First-principles data

With DFT-LDA, we obtain for rutile WO2 [P42/mnm] (remark: doubtful: it includes the strain energy of another functional's geometry) an energy difference ΔE with respect to the R3m phase of 5.51 meV/atom.

With RPA@r²SCAN, we obtain for NiPdSiSr [P-6m2] an energy difference ΔE with respect to the R3m phase of -16.15 meV/atom.

With r²SCAN, we obtain for β-mercury(II) sulfide [F-43m] an energy difference ΔE with respect to the R3m phase of -1.75 meV/atom.

With HSE, we obtain for InN (indium mononitride) [P63/mmc] (remark: doubtful: it includes the strain energy of another functional's geometry) an energy difference ΔE with respect to the R3m phase of 386.3 meV/atom.

With r²SCAN, we obtain for 6H-carborundum [P63mc] (starting from P63mc structure 1) an energy difference ΔE with respect to the R3m phase of -0.31 meV/atom.

With r²SCAN+rVV10, we obtain for AgBiTe2 (silver bismuth ditelluride) [R-3m] (P-3m1 before relaxation) an energy difference ΔE with respect to the R3m phase of -192.0 meV/atom.

Calculations on CaI3In [P21/m] with HSE (remark: doubtful: it includes the strain energy of another functional's geometry) yield an energy difference ΔE with respect to the R3m phase of -37.80 meV/atom.

With PBEsol+D3, we obtain for ClGaS [P3m1] (remark: doubtful: it includes the strain energy of another functional's geometry) an energy difference ΔE with respect to the R3m phase of 0.97 meV/atom.

Calculations on YPdAu4 [Cmcm] with SevenNet-0 (machine-learned potential) (remark: doubtful: it relaxed to a cell whose proportions differ from the given one's by over 8%) yield an energy difference ΔE with respect to the R3m phase of -7.82 meV/atom.

Calculations on 1T-NbS2 [P-3m1] with RPA@r²SCAN yield an energy difference ΔE with respect to the R3m phase of 24.92 meV/atom.

With r²SCAN, we obtain for GeSc2Te4 [I-4m2] (remark: doubtful: it includes the strain energy of another functional's geometry) an energy difference ΔE with respect to the R3m phase of 49.57 meV/atom.

Calculations on wurtzite SnC [P63mc] with WC (remark: doubtful: it includes the strain energy of another functional's geometry) yield an energy difference ΔE with respect to the R3m phase of -0.55 meV/atom.